DFT results

Formula & Space group & System & Theory & Remark & Result \\
\hline
an extra Mo atom in amorphous Ru50Ti50 & - & relaxed from the largest voids, mean over sites & r2SCAN meta-GGA & a learned potential made the glass & Mo Bader charge in the transition state for the lowest-barrier migration hop -0.14 e; volume assigned to molybdenum by Bader partitioning at the transition state of the lowest-activation-energy hop 18.0 Å³; m_Mo at the transition state (TS) of the lowest-barrier hop 0.0 μB; distance between Mo and the closest neighboring atom at the saddle point of the lowest-barrier jump 2.42 angstrom \\
amorphous HfO$_{2}$ with an initial OH density of 6.7 × 10¹⁴ cm⁻², after adsorbing 0.8 × 10¹⁴ HF cm⁻² & - & removal of one surface atom as H2O(g), A = 1.20 nm² per surface cell & rev-vdW-DF2//r2SCAN+rVV10 & not checked against measurements; a rebuilt layer, which a real surface needn't reach; an upper bound; one patch of a glass that a learned potential made & removal energy at the easiest site found, with any ligands taken from the surface 0.81 eV \\
Si-terminated C49-TiSi$_{2}$(021) with one Ti atom 4.2 Å below the surface replaced by C & - & axes a < c < b, C relaxes off the site & rev-vdW-DF2 & this method missed its lab check on pure metals; the real surface would probably be partly covered by its own adatoms & E$_{sub}$ (C from CH$_{4}$(g) − 2 H$_{2}$(g), Ti to Ti(s)) 5.37 eV; segregation energy relative to the equivalent site 4.5 Å below the surface (negative if this site is favored) -0.14 eV \\
aniline adsorbed on α-cristobalite SiO2(101) with 4.9 F per nm² & - & non-dissociative adsorption, θ = 0.61 nm⁻² & r2SCAN+rVV10 & - & net atoms-in-molecules (Bader) charge on the adsorbate 0.04 e; vacuum level shift upon adsorption -0.16 eV \\
β-Ga$_{2}$O$_{3}$ & C2/m & C–Si defect pair (C$_{\mathrm{O}}$–Si$_{\mathrm{Ga}}$), most stable geometry for each charge state & DD-r2SCAN & its two charges lie on unlike sites or axes; not checked against measurements & (-1/0) defect level above the top of the valence band 4.56 eV; rate of change with pressure of E$_{T}$ − E$_{V}$ for the (0/-1) level 22 meV/GPa; d[E$_{C}$ − ε(0/-1)]/dP 23 meV/GPa \\
reaction Si(OH)$_{3}$-SiH$_{3}$ + OH⁻ (Si-Si cleavage, aqueous, Si cluster model) & - & 1 further explicit water, etchant at 1 mol/L, associative path & ωB97M-V/SMD//B3LYP-D4 & this method missed its lab check; with so few waters the separated reactants lie too high, so the etchant seems too reactive & relative electronic energy of the pre-reactive complex (separated reactants set to zero) -86.5 kJ/mol; relative electronic energy of TS1 (Si–O formation and H transfer, separated reactants set to zero) -44.3 kJ/mol; relative electronic energy of the first intermediate (adduct, separated reactants = 0) -76.8 kJ/mol; electronic energy of TS2 (Si–Si bond cleavage) relative to separated reactants -68.1 kJ/mol; electronic energy of the second intermediate (bond cleaved, new group on the central atom) relative to the separated reactants -100.8 kJ/mol; electronic energy change from the separated reactants to transition state 3 (hydrogen transfer) -78.4 kJ/mol \\
monoclinic ZrO2 & P21/c & vacancy of O next to a vacancy of O, charge +1, spin 1/2, on the O site with 4 Zr at a mean 2.21 Å and the O site with 3 Zr at a mean 2.09 Å, about C1 symmetry, nucleus: Zr with 7 O at 2.06 to 2.27 Å, 3.41 Å from the atom with the most spin & HSE06 hybrid DFT & - & integrated spin magnetization in the atom's Voronoi volume 0.005 electrons; s contribution to the site's PAW-sphere spin magnetisation 0.001 electrons; d contribution to the site's PAW-sphere spin magnetisation 0.003 electrons \\
C + Ba system (two neutral atoms in free space) & - & lowest electronic state found, relative to the separated-atom limit & scalar-relativistic Hartree-Fock & not checked against measurements & pair interaction energy at an interatomic distance of 1.6 Å 4.456 eV; pair interaction energy at an interatomic distance of 1.8 Å 1.649 eV; pair interaction energy at an interatomic distance of 2 Å -0.296 eV \\
non-crystalline Si$_{3}$N$_{4}$ with 4.3 surface NH$_{2}$ and 4.3 surface NH per square nanometer & - & reaction N-H* + MoCl5 → N-MoCl4* + HCl, 1.16 nm² supercell, gas pressure 10 Pa & transition-state theory on HSE06-D3(BJ)//r2SCAN+rVV10 & r2SCAN+rVV10 missed its lab check on sticking probabilities; its edge-sharing tetrahedra may be unusually reactive; one patch of a glass that a learned potential made; the adsorbed by-product has given its proton to another atom; the slab has a lower form & base-10 logarithm of the reverse rate coefficient in s⁻¹ at 250 °C 11.0 \\
bare W(110) surface & - & surface W atom (bonded to 10 W, and to Si and I of the adsorbate; 0.1 Å above the adsorbate-free surface's top heavy atom; one of 2 alike) beside reacted SiH2I2 (split into SiH2 (on W) and 2 × I (on W)), surface coverage 0.88 nm⁻² & r2SCAN on r2SCAN+rVV10 geometries & other products may be lower & ground-state QTAIM charge of W 0.07 e; W Bader charge (core-hole state, incl. hole charge) -0.56 e; max–min spread in initial-state W 4f7/2 chemical shifts among like atoms 0.15 eV \\
an adatom of O on free-standing monolayer GaSe & - & - & r2SCAN+rVV10 & the same atoms are lower as another defect; not checked against measurements & formation energy for charge state q = 0, with O$_{2}$ gas as the source -0.15 eV \\
free-standing (110) film of 7 cation layers cut from zinc blende (F-43m) ZnO & - & indexing cell: 4.5 × 4.5 × 4.5 Å, adsorbates: none & one-shot HSE06 on r2SCAN+rVV10 orbitals and geometries & not checked against measurements; the k-mesh can miss a band edge & VBM depth below the mean vacuum level of the two faces 7.18 eV; χ (mean of both faces) 4.44 eV; calculated bandgap energy (counting any surface states) 2.75 eV \\